compound & symmetry & case & functional & remark & result \\
\hline
reaction AlH(N(CH$_3$)$_3$)* → Al(N(CH$_3$)$_3$)* + H* at aluminum-terminated NiAl(100) & - & - & r2SCAN+rVV10//rev-vdW-DF2 & this method puts whole depositions too far uphill & reaction energy with each species adsorbed separately -0.34 eV \\
OH-terminated α-cristobalite SiO$_2$(101) with 4.9 single Si-OH groups per nm² & - & band of the symmetric C-H stretch of CH3 bonded to Si (3 modes per cell) at the reacting site before the step O-SiMe3* + Sn(NMe2)4 → O-Sn(NMe2)3* + SiMe3(NMe2) (earlier: SiMe3(NMe2) binds at O-H and loses NMe2 as HNMe2), 1.6 nm² cell & rev-vdW-DF2 & not checked against measurements & surface-normal component of the infrared intensity per cell 2.5 km/mol \\
O$_2$* → 2 O* on CH$_3$-precovered Ru(0001) (5.9 CH$_3$/nm²) & - & 1.02 nm² cell & harmonic transition-state theory on RPBE//rev-vdW-DF2 & any barrier to entering the layer is left out & log10 of the reactive sticking coefficient at 300 °C, neglecting site blocking by the layer 0.0 \\
amorphous Ga-Zn oxide (Ga:Zn = 1:5) & - & Ga atom (bonded to 4 O; 3.29 Å from the defect) at an O vacancy holding two H (charge 0; as two H on metals; the missing O was bonded to 4 Zn; nearest metals Zn at 2.0 Å, Zn at 2.1 Å, Zn at 2.4 Å, Zn at 2.8 Å and Zn at 2.9 Å) & r2SCAN meta-GGA & such values missed their lab check; a learned potential made the glass; includes a lasting rearrangement of the glass & NQCC C_Q for Ga-71 -17.6 MHz; η$_Q$ 0.88 \\
diamond cubic silicon & - & defect pair of Bi at a substitutional site and Pt at a substitutional site, charge 0, spin 1/2, about Cs symmetry, nucleus: Si with 3 Si at 2.34 Å and 1 Bi at 2.63 Å, 4.43 Å from the atom with the most spin & r2SCAN on HSE06 geometries & the ground state is unsure; the isotropic part lacks core polarization & A$_{iso}$(²⁹Si) -22.1 MHz; anisotropic HF interaction constant b for ²⁹Si (defined by A∥ = a + 2b) -7.89 MHz \\
wurtzite AlN & P63mc & Be on Al's site next to Ti on Al's site, charge -1, spin 1/2, about Cs symmetry, nucleus: Al with 4 N at 1.87 to 1.92 Å, 3.26 Å from the atom with the most spin, mean of 2 alike & DD-PBE0 on HSE06 geometries & the sign means little, as η is near 1 & e²qQ/h of ²⁷Al 3.23 MHz \\
near-interface C dangling bond (three C–Si back bonds) in polar-face 4H-SiC/SiO$_2$ after Br addition & - & 1.0 Å into the 4H-SiC from interface 2, the C face, (000-1), of 4H-SiC against SiO2 & HSE06 hybrid DFT & one site in one model & M$_{tot}$ (spin) for charge state 0 0.00 Bohr magnetons; length of the shortest bond formed by the Br atom, with C, charge state 0 1.916 angstrom; atomic charge of Br in the intrinsic atomic orbital basis, charge state 0 0.14 e \\
a P vacancy near the interface of HfO2 on In-terminated InP(001) & - & 8.0 Å into the InP from interface 1, the upper cation-terminated (001) face of InP against HfO2, at a site bonded to 4 In & HISS & one site in one model; shallow levels aren't counted & energetically favoured charge state with E$_F$ at the top of the InP valence band 3 e; q(E$_F$ = E$_{CBM}$), InP -1 e \\
baddeleyite (zirconia) & - & defect pair of C replacing O and Sc replacing Zr, charge +1, spin 1, on the O site with 3 Zr at a mean 2.09 Å, about C1 symmetry, nucleus: Zr with 6 O at 2.04 to 2.33 Å and 1 C at 2.46 Å, 2.46 Å from the atom with the most spin & DD-PBE0 on HSE06 geometries & the isotropic part is numerically unsure by about 3 MHz; the isotropic part lacks core polarization & isotropic hyperfine parameter a for zirconium-91 -27.8 MHz \\
wurtzite cadmium sulfide & P6$_3$mc & Er replacing Cd & HSE06 hybrid DFT & this method missed its lab check & most positive stable charge state 1 e; lowest stable charge state 0.00 e \\
O diffusion along the Mo(110)/N-terminated WC-type TaN(0001) coincidence interface & - & matched at 15:14 surface cells, rotated by 0.4°, TaN strained by 1.4% and -0.7% & RPBE & the same calculation in r2SCAN missed its lab check; an idealized interface; metastable, as the host can rebuild around the defect & activation energy for diffusion along [$\bar{1}$11] (including any defect formation energy) 2.00 eV; activation energy for diffusion along [1$\bar{1}$2] (including any defect formation energy) 1.66 eV \\
a shorted capacitor of tetragonal (P4mm) PbTiO3 (001) between VN(001) electrodes & - & 16 cation planes thick, ending in TiO2 below and PbO above, rock-salt VN strained to fit the film, abrupt single-domain model, polarized toward the top interface & r2SCAN+rVV10 & not checked against measurements; the electrode is strained by up to 5.3%; sensitive to spin; carriers spilled into the film in r2SCAN+rVV10, so barriers and fields reflect a pinned band edge, not the interface & D at the film center 90.0 μC/cm2 \\
hydroxyl-covered (0001) face of alpha-Al$_2$O$_3$ bearing 15.3 bridged OH groups per square nanometre & - & C atom (bonded to 2 H, O and C; one of 5 alike) of intact adsorbed Ta(OEt)5, coverage 0.73 per nm² & r2SCAN ΔSCF on r2SCAN+rVV10 geometries & not checked against measurements & core-level C 1s binding-energy shift (relative to C bonded to 2 H, O and C in gaseous Ta(OEt)5) -0.96 eV; initial-state part of the C 1s shift (relative to C bonded to 2 H, O and C in gaseous Ta(OEt)5) -0.13 eV; final-state (screening) part of the C 1s shift (relative to C bonded to 2 H, O and C in gaseous Ta(OEt)5) -0.83 eV \\
monoclinic hafnium oxide & - & defect pair of La replacing Hf and Zr replacing Hf, charge +1, spin 1, about C1 symmetry, nucleus: Zr with 7 O at 2.05 to 2.20 Å, part of the defect, 2.05 Å from the atom with the most spin & HSE06 hybrid DFT & the isotropic part is numerically unsure by about 3 MHz; the isotropic part lacks core polarization & smallest-magnitude principal value of the ⁹¹Zr hyperfine tensor 5.96 MHz; A(⁹¹Zr) principal value (middle in magnitude) 7.01 MHz; ⁹¹Zr principal hyperfine coupling constant of largest magnitude 7.11 MHz \\
rhenium & P6$_3$/mmc & free-standing (0001) nanofilm (thickness 0.89 nm), 4 atomic layers & RPBE on rescaled r2SCAN geometries & - & electronic density of states at the Fermi energy, N(E$_F$) 0.660 states/(eV atom) \\
niobium carbide & Fm$\bar{3}$m & Sc diffusing by the vacancy mechanism, on Nb's site, paired with a vacancy of Nb & r2SCAN meta-GGA & this method missed its lab check & diffusion activation energy at constant vacancy concentration 5.12 eV \\
bare Si0.5Ge0.5(100), with buckled dimers (p(2×2)) & - & F atom (in F5W; bonded to W; F-W 1.86 Å) of reacted WF6 (split into F5W (on Ge and Si) and F (on Si)), coverage 0.82 per nm² & r2SCAN on r2SCAN+rVV10 geometries & one random arrangement of the alloy; other products may be lower; less sure, as electrons probably drifted into a level that the hole pulls down & Bader charge on F in the core-hole state, including the charge of the hole 0.05 e; adsorbate Bader electron gain in the core-hole state (overstates charge transfer) 0.70 \\
hafnium silicate & I4$_1$/amd & defect pair of Al replacing Si and Y replacing Hf, charge -1, spin 1/2, about Cs symmetry, nucleus: Hf with 8 O at 2.11 to 2.27 Å, 4.27 Å from the atom with the most spin & DD-PBE0 on HSE06 geometries & - & atomic spin population (Voronoi partitioning) 0.000 electrons \\
SiO$_2$/Si$_{0.75}$Ge$_{0.25}$(001) stack with the Si$_{0.75}$Ge$_{0.25}$ coherently strained to silicon & - & Si atom (bonded to 3 Si at 2.32 to 2.36 Å and 1 Ge at 2.41 Å; 3.8 Å from the defect's centre; 7.7 Å into the Si0.75Ge0.25 from the interface) at a Ge vacancy (charge -2; 7.7 Å into the Si0.75Ge0.25 from the interface) in a stack & r2SCAN ΔSCF on HSE06 geometries & atoms' shifts narrowly missed their lab check; one small model of the interface; the alloy is an ordered stand-in; the frozen core made Si's shifts 12% too large in test molecules & shift in the silicon 2p core-electron binding energy from its mean inside the pristine Si$_{0.75}$Ge$_{0.25}$ -0.80 eV \\
a-InGaO (In:Ga = 2:1) & - & O atom (bonded to 4 In; 2.96 Å from the defect) at an O vacancy holding two H (charge +2; as one H on metal and a hydroxyl; the missing O was bonded to 1 In and 2 Ga; nearest metals Ga at 2.0 Å, Ga at 2.1 Å, In at 2.4 Å, In at 3.0 Å and Ga at 3.7 Å) & LAK on r2SCAN geometries & such values missed their lab check; a learned potential made the glass & NQCC C_Q for ¹⁷O 1.90 MHz \\
Mn at the Rh(111)/bilayer graphene coincidence interface & - & substituting on the most open Rh site, one solute atom per 0.81 nm², matched at 13:16 surface cells, rotated by 13.9°, graphene strained by -1.6% and -1.6% & r2SCAN+rVV10 & not checked against measurements; an idealized interface, with no sites tried inside the graphene & ΔE$_{seg}$ (bulk Rh substitutional reference, negative = exothermic segregation) -0.25 eV \\
tetragonal PbTiO$_3$ (001) (space group P4mm) grown on SrO-terminated SrRuO$_3$(001) and capped by SrO-terminated SrVO$_3$(001), in short circuit & - & 17 cation planes thick, ending in TiO2, cubic perovskite SrRuO3 and cubic perovskite SrVO3 strained to fit the film, abrupt single-domain model, polarized away from the top interface, planes counted from the interface that the polarization points away from & r2SCAN+rVV10 & not checked against measurements & LDOS at E$_F$ (cation plane 1) 0.00091 per eV per cation; LDOS at E$_F$ (cation plane 2) 5.2e-05 per eV per cation; LDOS at E$_F$ (cation plane 3) 2.3e-05 per eV per cation; LDOS at E$_F$ (cation plane 4) 2.4e-06 per eV per cation; LDOS at E$_F$ (cation plane 5) 1e-06 per eV per cation; LDOS at E$_F$ (cation plane 6) 4.6e-07 per eV per cation \\
β-phase Ga$_2$O$_3$ (C2/m) doped on Ga sites to P/(P + Ga) = 1.67 at.% (6.3×10²⁰ P atoms/cm³) & - & periodic array of neutral dopants, site beside 4 O, at the undoped r2SCAN lattice, site symmetry m & r2SCAN meta-GGA & not checked against measurements & average distance from P to its nearest neighbors 1.558 angstrom; length of the shortest bond to phosphorus 1.548 angstrom; longest bond length around P 1.567 angstrom; P displacement from the substitutional site 0.04 angstrom; average distance from the original host atom to its nearest neighbors before substitution 1.847 angstrom; mean Δa/a$_0$ (free cell) 0.217 % \\
cubic boron arsenide & - & Ca replacing B, with the pure elements as reservoirs & r2SCAN with HSE06 band edges & not converged with the cell's size; not checked against measurements & ΔH$_f$ (E$_F$ = E$_{VBM}$ + E$_g$/2) 4.53 eV; stable charge state q at midgap E$_F$ -1 e \\